We ran perturbation theory (r2SCAN) on cubic Bi2Nb3Te5 [No. 217] (temperature: 600, bands: hse06, carriers: holes, doping: 19) and found that its ion-clamped dielectric constant passed to AMSET is 24.8.

When wurtzite AlSb [P63mc] (temperature: 900, bands: hse06, carriers: electrons, doping: 19) is calculated with perturbation theory (r2SCAN), the ion-clamped dielectric constant passed to AMSET is 10.0.

We ran perturbation theory (r2SCAN) on cubic CdTe2 [No. 205] (temperature: 900, bands: hse06, carriers: electrons, doping: 19) and found that its ion-clamped dielectric constant passed to AMSET is 12.6.

We ran perturbation theory (r2SCAN) on tetragonal Cu2WTe4 [No. 121] (temperature: 600, bands: hse06, carriers: holes, doping: 19) and found that its ion-clamped dielectric constant passed to AMSET is 9.3.